{"compound": "Zr5BN4", "space_group": "I4/m", "method": "r2SCAN", "total magnetic moment per atom [μB/atom]": 0.0}
{"compound": "SnMo31S64", "space_group": "P-6m2", "method": "r²SCAN+rVV10", "formation energy [eV atom⁻¹]": -0.9}
{"compound": "Bi2WO4(TeO3)2", "space_group": "C2/c", "method": "r²SCAN+rVV10", "crystal density [g/cc]": 7.93, "energy above the lowest-energy combination of other phases [meV atom⁻¹]": -10, "atomization energy per atom [eV atom⁻¹]": 4.73}
{"compound": "Dy5Ge3C (10-11)", "space_group": "P63/mcm", "method": "r2SCAN", "surface formation energy [J m-2]": 1.2}
{"compound": "Heusler Co2FeSi (110)", "method": "r2SCAN", "ΔE_ads of undissociated H2 at the r²SCAN level [eV]": -0.15}
{"compound": "Mn6Fe7", "space_group": "R3m", "system": "NSP calculation", "method": "r2SCAN", "calculated bandgap [eV]": 0.0}
{"compound": "Zn2Si2SbAs3", "space_group": "C2", "system": "substitutional Sn on the Sb site", "method": "the study of a defect (r²SCAN, along one configuration coordinate)", "HR factor of the defect": 4.4, "width of the acceptor-related luminescence band at room temperature [eV]": 0.19}
{"compound": "Li3TlCl6", "space_group": "R3", "method": "r2SCAN", "crystal density [g/cc]": 3.42, "energy above the lowest-energy combination of other phases [meV atom⁻¹]": 11, "atomization energy per atom [eV atom⁻¹]": 3.04}
{"compound": "Sc5SnS4 (101)", "space_group": "C2/m", "method": "r2SCAN", "remark": "on (101), N next to Sc, H to Sc and Sn", "activation barrier E_a for dissociative adsorption of NH3(g) calculated with the r2SCAN functional [eV]": 0.45, "NH3 dissociation barrier relative to the adsorbed molecule at the r2SCAN level [eV]": 1.42, "r²SCAN transition state energy for dissociative chemisorption of NH3 [eV]": 0.447, "adsorption energy ΔE_ads of NH3 dissociated into neighboring fragments, calculated with r2SCAN [eV]": 0.09}
{"compound": "BaB2Se6", "space_group": "C2/m", "method": "r2SCAN", "formation energy [eV atom⁻¹]": -0.6}
{"compound": "Ho3SnSe2", "space_group": "Immm", "method": "r²SCAN+rVV10", "modulus of elasticity in shear [GPa]": 47, "tensile modulus [GPa]": 118}
{"compound": "Pd8TlTe2", "space_group": "C2/m", "method": "r2SCAN", "formation energy [eV atom⁻¹]": -0.3}